Calculated properties

crystal, symmetry, case, functional, remark, result
ordered InGa0.5Al0.5Se3, Cm, -, MACE-MPA-0 (machine-learned potential), -, lowest ω_opt(Γ) (< 0 if imaginary) 36.67 cm^-1
TaMoS2Se2, P3m1, (0001)-plane biaxial strain: +3%, WC, "doubtful: the average over energy may be far from the value at the Fermi level itself, and can even change the other way", electronic DOS in a window of about ±0.4 eV centered on the Fermi energy 0.376 states/eV per atom